monoclinic hafnium(IV) oxide, pair made of a tantalum atom occupying a hafnium lattice site and a magnesium atom occupying a hafnium lattice site (Ta(Hf)–Mg(Hf)), charge 0, spin 1/2, about C1 symmetry, nucleus: O with 2 Hf at 1.99 to 2.06 Å and 1 Mg at 2.01 Å, 2.77 Å from the atom with the most spin / DFT-HSE06 (remark: this charge is never the stable one) / ¹⁷O principal hyperfine coupling constant (smallest in magnitude) -1.02 MHz / principal component of A(¹⁷O) with the second-largest magnitude -1.08 MHz / ¹⁷O A-tensor eigenvalue of largest magnitude -13.6 MHz / core-polarization contribution to the ¹⁷O isotropic hyperfine coupling constant 3.26 MHz
beta-Ga2O3 in C2/m, F on O's site next to Ti on Ga's site, charge +1, spin 1/2, on the O site with 3 Ga at a mean 1.91 Å and the Ga site with 6 O at a mean 2.00 Å, about C1 symmetry, nucleus: O with 2 Ga at 1.83 to 1.93 Å and 1 Ti at 1.99 Å, 1.99 Å from the atom with the most spin / DFT-HSE06 / ¹⁷O principal hyperfine coupling constant (smallest in magnitude) 0.12 MHz / principal component of A(¹⁷O) with the second-largest magnitude 6.44 MHz / ¹⁷O A-tensor eigenvalue of largest magnitude 8.71 MHz / core-polarization contribution to the ¹⁷O isotropic hyperfine coupling constant -0.02 MHz
zircon-type hafnium(IV) silicate, copper atom occupying a hafnium lattice site (Cu(Hf)), charge -2, spin 1/2, about C2v symmetry, nucleus: O with 1 Si at 1.61 Å, 1 Cu at 2.11 Å and 1 Hf at 2.17 Å, 2.11 Å from the atom with the most spin, mean of 2 alike / DFT-HSE06 / ¹⁷O principal hyperfine coupling constant (smallest in magnitude) -27.9 MHz / principal component of A(¹⁷O) with the second-largest magnitude -27.9 MHz / ¹⁷O A-tensor eigenvalue of largest magnitude -43.8 MHz / core-polarization contribution to the ¹⁷O isotropic hyperfine coupling constant 3.33 MHz
m-zirconium(IV) oxide, pair made of a gallium atom occupying a zirconium lattice site and a fluorine atom occupying an oxygen lattice site (Ga(Zr)–F(O)), charge -1, spin 1/2, on the O site with 3 Zr at a mean 2.09 Å, about C1 symmetry, nucleus: O with 2 Zr at 2.03 to 2.06 Å and 1 Ga at 2.07 Å, 2.07 Å from the atom with the most spin / DFT-HSE06 (remark: this charge is never the stable one) / ¹⁷O principal hyperfine coupling constant (smallest in magnitude) -32.4 MHz / principal component of A(¹⁷O) with the second-largest magnitude -32.7 MHz / ¹⁷O A-tensor eigenvalue of largest magnitude -49.5 MHz / core-polarization contribution to the ¹⁷O isotropic hyperfine coupling constant 3.89 MHz
α-Al2O3 in R-3c, Zn on Al's site next to interstitial H, charge +2, spin 1, about C1 symmetry, nucleus: O with 4 Al at 1.87 to 2.02 Å, 2.49 Å from the atom with the most spin / DFT-HSE06 / ¹⁷O principal hyperfine coupling constant (smallest in magnitude) 1.82 MHz / principal component of A(¹⁷O) with the second-largest magnitude 1.85 MHz / ¹⁷O A-tensor eigenvalue of largest magnitude -30.8 MHz / core-polarization contribution to the ¹⁷O isotropic hyperfine coupling constant 8.98 MHz
wurtzite aluminium nitride in P6_3mc, pair made of a silicon atom occupying an aluminum lattice site and an oxygen atom occupying a nitrogen lattice site (Si(Al)–O(N)), charge +1, spin 1/2, about Cs symmetry, nucleus: O with 3 Al at 1.82 Å, part of the defect, 2.6 Å from the atom with the most spin / DFT-HSE06 (remark: this charge is never the stable one) / ¹⁷O principal hyperfine coupling constant (smallest in magnitude) -135 MHz / principal component of A(¹⁷O) with the second-largest magnitude -135 MHz / ¹⁷O A-tensor eigenvalue of largest magnitude -194 MHz / core-polarization contribution to the ¹⁷O isotropic hyperfine coupling constant 13.9 MHz
low quartz (silicon(IV) oxide), pair made of lithium at an interstitial site and a gallium atom occupying a silicon lattice site (Li(i)–Ga(Si)), charge +1, spin 1/2, about C1 symmetry, nucleus: O with 2 Si at 1.59 to 1.64 Å, 2.52 Å from the atom with the most spin / DFT-HSE06 (remark: HSE06, which gave the structure, may spread the hole too far) / ¹⁷O principal hyperfine coupling constant (smallest in magnitude) 1.89 MHz / principal component of A(¹⁷O) with the second-largest magnitude 2.18 MHz / ¹⁷O A-tensor eigenvalue of largest magnitude -38.9 MHz / core-polarization contribution to the ¹⁷O isotropic hyperfine coupling constant 11.1 MHz
hafnium zirconate in Pc, pair made of a titanium atom occupying a hafnium lattice site and a nitrogen atom occupying an oxygen lattice site (Ti(Hf)–N(O)), polar orthorhombic phase, Hf and Zr in alternate (001) planes, charge 0, spin 1/2, on the O site with 2 Hf and 1 Zr at a mean 2.11 Å, about C1 symmetry, nucleus: O with 1 Hf at 2.05 Å, 1 Ti at 2.07 Å and 1 Zr at 2.16 Å, 2.62 Å from the atom with the most spin / DFT-HSE06 (remark: this charge is never the stable one) / ¹⁷O principal hyperfine coupling constant (smallest in magnitude) -2.72 MHz / principal component of A(¹⁷O) with the second-largest magnitude -3.05 MHz / ¹⁷O A-tensor eigenvalue of largest magnitude -22.2 MHz / core-polarization contribution to the ¹⁷O isotropic hyperfine coupling constant 5.23 MHz
rutile GeO2 in P42/mnm, As on Ge's site, charge 0, spin 1/2, about D2h symmetry, nucleus: O with 3 Ge at 1.87 to 1.91 Å, 4.42 Å from the atom with the most spin, mean of 8 alike / DFT-HSE06 (remark: this charge is never the stable one) / ¹⁷O principal hyperfine coupling constant (smallest in magnitude) -6.70 MHz / principal component of A(¹⁷O) with the second-largest magnitude -6.75 MHz / ¹⁷O A-tensor eigenvalue of largest magnitude -9.26 MHz / core-polarization contribution to the ¹⁷O isotropic hyperfine coupling constant 0.47 MHz
wurtzite ZnO in P63mc, Cu on Zn's site next to Sn on Zn's site, charge +2, spin 1/2, about C1 symmetry, nucleus: O with 1 Cu at 1.91 Å and 3 Zn at 1.97 to 2.00 Å, 1.91 Å from the atom with the most spin / DFT-HSE06 / ¹⁷O principal hyperfine coupling constant (smallest in magnitude) -21.6 MHz / principal component of A(¹⁷O) with the second-largest magnitude -21.6 MHz / ¹⁷O A-tensor eigenvalue of largest magnitude -68.9 MHz / core-polarization contribution to the ¹⁷O isotropic hyperfine coupling constant 12.5 MHz
tetragonal SrTiO3 in I4/mcm, Cr on Ti's site, charge 0, spin 1, about C1 symmetry, nucleus: O with 1 Ti at 1.89 Å, 1 Cr at 2.01 Å and 2 Sr at 2.65 to 2.67 Å, 2.01 Å from the atom with the most spin / DFT-HSE06 (remark: some of the distortion may be the host's own) / ¹⁷O principal hyperfine coupling constant (smallest in magnitude) -1.21 MHz / principal component of A(¹⁷O) with the second-largest magnitude 3.00 MHz / ¹⁷O A-tensor eigenvalue of largest magnitude 3.69 MHz / core-polarization contribution to the ¹⁷O isotropic hyperfine coupling constant -0.54 MHz
MgO in Fm-3m, B on Mg's site next to Sc on Mg's site, charge +1, spin 1/2, about Cs symmetry, nucleus: O with 1 B at 1.53 Å and 5 Mg at 2.09 to 2.40 Å, 1.53 Å from the atom with the most spin, mean of 2 alike / DFT-HSE06 / ¹⁷O principal hyperfine coupling constant (smallest in magnitude) -52.5 MHz / principal component of A(¹⁷O) with the second-largest magnitude -52.9 MHz / ¹⁷O A-tensor eigenvalue of largest magnitude -70.7 MHz / core-polarization contribution to the ¹⁷O isotropic hyperfine coupling constant 2.87 MHz